Simulation summary

Mg2Y2Pd8Sn3Pb [Cm, No. 8] by GGA-PBEsol → density of electronic states g(E) within roughly 0.4 eV on either side of the Fermi level 0.420 states/eV per atom, excess enthalpy over a mechanical mixture of R-3m MgYPd4Sn2 and R-3m MgYPd4Pb2 -2.716 meV atom⁻¹
Sc4PAsSb2 [P2/m, No. 10] by LDA → density of electronic states g(E) within roughly 0.4 eV on either side of the Fermi level 0.247 states/eV per atom
BaCaCuBiO5 [P4mm, No. 99], Cl_O (4-fold site), 1 out of 20 by r2SCAN+D3(BJ)-ATM → density of electronic states g(E) within roughly 0.4 eV on either side of the Fermi level 0.153 states/eV per atom, spin polarization P close to the Fermi level -14.46 %, max. atomic spin moment m_s 0.471 μB
Sr2Ca6IrPd [Fm-3m, No. 225], Sr_Ca^{0}, supercell size: 40 atoms by GGA-PBEsol → density of electronic states g(E) within roughly 0.4 eV on either side of the Fermi level 0.723 states/eV per atom
W5MoN6 [P3m1, No. 156], V_W^{0} (site 5 of 5), supercell size: 48 atoms by HSE03 → density of electronic states g(E) within roughly 0.4 eV on either side of the Fermi level 0.521 states/eV per atom
AgAl6 [R-3m, No. 166] by r²SCAN → density of electronic states g(E) within roughly 0.4 eV on either side of the Fermi level 0.311 states/eV per atom
infinite-layer SrCuO2, Bi_Cu, 1 out of 8 by r²SCAN (remark: doubtful: the average over energy may be far from the value at the Fermi level itself, and can even change the other way) → density of electronic states g(E) within roughly 0.4 eV on either side of the Fermi level 0.165 states/eV per atom
HfIrNi [P21/m, No. 11] by AM05 → density of electronic states g(E) within roughly 0.4 eV on either side of the Fermi level 0.730 states/eV per atom
gamma′-Ni3Al, Rh_Al, 1 out of 8 by r2SCAN+rVV10 → density of electronic states g(E) within roughly 0.4 eV on either side of the Fermi level 0.679 states/eV per atom, spin polarization P close to the Fermi level -51.89 %, M_tot per cell 10.64 μB, max. atomic spin moment m_s 1.165 μB
Mg2VRh5B2 [P4/mbm, No. 127], Ti_V, 1 out of 4 by HSE03 → density of electronic states g(E) within roughly 0.4 eV on either side of the Fermi level 0.228 states/eV per atom, spin polarization P close to the Fermi level 9.02 %, max. atomic spin moment m_s 1.335 μB
BaSr2V3O9 [P-3m1, No. 164] by SCAN+rVV10 (remark: doubtful: the cells may be in different spin or electronic states, so their differences needn't come from the stated change) → density of electronic states g(E) within roughly 0.4 eV on either side of the Fermi level 0.357 states/eV per atom
ScTaCr4 [F-43m], neutral Sc vacancy, 24-atom cell by mBEEF → density of electronic states g(E) within roughly 0.4 eV on either side of the Fermi level 0.998 states/eV per atom
Fe4PtPd3 [Cmmm], neutral Pd vacancy (site 2 of 3), 32-atom cell by BEEF-vdW → density of electronic states g(E) within roughly 0.4 eV on either side of the Fermi level 0.778 states/eV per atom, spin polarization P close to the Fermi level -60.57 %, M_tot per cell 51.36 μB, max. atomic spin moment m_s 2.917 μB
Nb6RhAu [Pm-3, No. 200], Nb_Rh^{0}, supercell size: 32 atoms by BEEF-vdW → density of electronic states g(E) within roughly 0.4 eV on either side of the Fermi level 0.980 states/eV per atom
CaMg2Pd9 [P4/mmm, No. 123], Ca_Pd^{0} (site 2 of 4), supercell size: 24 atoms by vdW-DF-cx → density of electronic states g(E) within roughly 0.4 eV on either side of the Fermi level 0.661 states/eV per atom
Nb7ReRh8 [C2/m, No. 12], dopants on mutually distant sites by HSE → density of electronic states g(E) within roughly 0.4 eV on either side of the Fermi level 0.583 states/eV per atom
rhombohedral MoB2, Sc_Mo, 1 out of 8 by r²SCAN → density of electronic states g(E) within roughly 0.4 eV on either side of the Fermi level 0.239 states/eV per atom
C15 NbCr2, Bi_Cr, 1 out of 16 by r²SCAN → density of electronic states g(E) within roughly 0.4 eV on either side of the Fermi level 0.919 states/eV per atom
TaNb2ReS8 [Imm2, No. 44], V_S^{0} (site 2 of 4), supercell size: 24 atoms by BEEF-vdW → density of electronic states g(E) within roughly 0.4 eV on either side of the Fermi level 0.269 states/eV per atom
UAuSb2 [P4/nmm, No. 129] by rVV10 → density of electronic states g(E) within roughly 0.4 eV on either side of the Fermi level 1.357 states/eV per atom, max. atomic spin moment m_s 2.166 μB
Nb3Se4 [P63/m, No. 176], Co_Nb, 1 out of 12 by GGA-PBEsol → density of electronic states g(E) within roughly 0.4 eV on either side of the Fermi level 0.443 states/eV per atom, spin polarization P close to the Fermi level -9.39 %, M_tot per cell 1.301 μB, max. atomic spin moment m_s 1.218 μB
LaNi8P2 [C2/m, No. 12], V_Ni^{0} (next to 9 Ni and 2 P), supercell size: 33 atoms by r²SCAN → density of electronic states g(E) within roughly 0.4 eV on either side of the Fermi level 0.755 states/eV per atom
Sc2Cu2Zn [P4/mbm] by SG4 → density of electronic states g(E) within roughly 0.4 eV on either side of the Fermi level 0.840 states/eV per atom
WMn2Ga [Fm-3m, No. 225], V_Ga^{0}, supercell size: 32 atoms by rVV10 → density of electronic states g(E) within roughly 0.4 eV on either side of the Fermi level 0.762 states/eV per atom, spin polarization P close to the Fermi level -62.18 %, M_tot per cell 10.65 μB, max. atomic spin moment m_s 1.305 μB